ScTe3 (space group Cmcm), sheet, 2 layers by rVV10 → vacuum work function 4.84 eV
Zn₂MgSSe₂ (space group I4̄m2), (100)-oriented surface, thickness t = 9.9 Å by DFT-LDA (remark: doubtful: it includes the strain energy of another functional's geometry) → specific surface energy 0.54 J/m2
Sn₃Zr₂S₅Se₅ (space group Cm), two-dimensional structure, 1 layer thick by r2SCAN+D3(BJ) → computed electronic band gap 0.48 eV
Ge3Sn3Pb2 (space group C2) by SevenNet-l3i5 (machine-learned potential) → average volume per atom 33.2 Å3/atom
Hg₇Se₃Te₄ (space group Cm) by r2SCAN meta-GGA → unit-cell parameter a 7.850 angstrom, b-axis length 4.532 angstrom, lattice parameter c 26.03 angstrom
ordered Cs₀.₅K₁.₅In₃ (space group I4mm) by LDA+SOC → average volume per atom 33.9 Å3/atom
Hf₄S₄SeTe₃ (space group P3m1), substitutional La on the Hf site (La_Hf) (next to 3 S and 3 Se), 1 in every 12 substituted by PET-MAD-S 1.6 (machine-learned potential) (remark: doubtful: it includes the strain energy of another functional's geometry) → ΔE_sub -0.30 eV
FeRuCrGe (space group R3m), substitutional In on the Ge site (In_Ge), 1 in every 8 substituted by r2SCAN meta-GGA (remark: doubtful) → net spin magnetic moment per cell 0.384 Bohr magnetons, maximum atom-resolved spin moment 2.886 Bohr magnetons